Computed values

formula & case & theory & ⁶⁹Ga quadrupolar coupling constant C_Q [MHz] & ∫(ρ↑ − ρ↓) dV over the atom's Voronoi cell [electrons] \\
\hline
α-GaN & oxygen–vacancy complex (O_N–V_N), charge +1, spin 1/2, about Cs symmetry, nucleus: Ga with 3 N at 1.94 to 1.98 Å, 2.91 Å from the atom with the most spin & PBEsol on HSE06 geometries & 33.0 & 0.057 \\